DFT results

At the r²SCAN+rVV10 level, a neutral S vacancy (V_S) (site 4 of 4) in NbWMo2S8 (Pmm2) (24-atom cell, from the pure elements) (remark: doubtful: it includes the strain energy of another functional's geometry) shows a formation energy of 3.2 eV.

At the PET-OMAD-S (machine-learned potential) level, a neutral Ag vacancy (V_Ag) (site 7 of 10) in Ag10Cu2Sn3Sb (Pm) (32-atom cell, from the pure elements) shows a formation energy of 0.3 eV.

At the optB88-vdW level, a neutral S vacancy (next to 3 W) in NbWS2Se2 (P3m1) (24-atom cell, from the pure elements) (remark: doubtful: it includes the strain energy of another functional's geometry) shows a formation energy of 3.6 eV.

According to DFT (PBE), a neutral Ni vacancy (V_Ni) (site 2 of 2) in Ni6MnO8 (R-3m) (30-atom cell, from the pure elements) (remark: doubtful) has a formation energy of -0.5 eV.

According to rSCAN, a neutral Pb antisite on the S site (Pb_S) in SnPb3SSe2Te (Pmmm) (32-atom cell, from the pure elements) (remark: doubtful: it includes the strain energy of another functional's geometry) has a formation energy of 3.1 eV.

At the RPBE level, a neutral Mg antisite on the Zr site (Mg_Zr) in MgCu2ZrC2 (P4/mmm) (24-atom cell, from the pure elements) (remark: doubtful: it includes the strain energy of another functional's geometry) shows a formation energy of 2.2 eV.

At the MEAM (force field) level, a neutral native Ti interstitial (Ti_i) in titanium (Ti) (Fm-3m) (27-atom cell, from the pure elements) shows a formation energy of 6.4 eV.

At the MACE-MPA-0 (machine-learned potential) level, a neutral As antisite on the Al site (As_Al) (site 6 of 6) in ordered AlAs0.5Sb0.5 (P3m1) (48-atom cell, from the pure elements) shows a formation energy of 1.2 eV.

According to DFT (PBEsol), a neutral Mn vacancy (V_Mn) (next to 4 Mn and 4 Si) in trimanganese silicide (Mn3Si) (Fm-3m) (32-atom cell, Si-rich) (remark: doubtful) has a formation energy of 0.9 eV.

At the DFT (PBEsol) level, a neutral Ru vacancy (V_Ru) in TaRuN (P4/nmm) (24-atom cell, from the pure elements) (remark: doubtful: it includes the strain energy of another functional's geometry) shows a formation energy of 1.1 eV.

According to DFT (PBEsol), a neutral In vacancy (V_In) (site 3 of 6) in ordered InP0.5As0.5 (P1) (24-atom cell, from the pure elements) (remark: doubtful) has a formation energy of 3.4 eV.

According to PET-MAD-S 1.6 (machine-learned potential), a neutral Si vacancy (V_Si) in ordered Si0.5Ge0.5 (Imm2) (under -1% of biaxial strain in the (001) plane ({100} on the underlying tetragonal axes), 32-atom cell, Si-rich) has a formation energy of 2.8 eV.

According to PET-OMat-S (machine-learned potential), a neutral Ti antisite on the Hf site (Ti_Hf) (next to 3 C and 3 N) in Hf2Ti3CN4 (R3m) (40-atom cell, from the pure elements) has a formation energy of 0.1 eV.

According to r2SCAN meta-GGA, a neutral O vacancy (V_O) (site 1 of 3) in TiSi3O8 (Cmmm) (24-atom cell, from the pure elements) (remark: doubtful: it includes the strain energy of another functional's geometry) has a formation energy of 6.2 eV.

According to WC, a neutral H interstitial in SnGe4Se2Te3 (Cm) (30-atom cell, from the pure elements) (remark: doubtful: it includes the strain energy of another functional's geometry) has a formation energy of 1.4 eV.

According to PET-OMat-S (machine-learned potential), a neutral Te vacancy (V_Te) (next to 3 Sn) in TiSnS2Te2 (P3m1) (24-atom cell, from the pure elements) (remark: doubtful: it includes the strain energy of another functional's geometry) has a formation energy of 0.0 eV.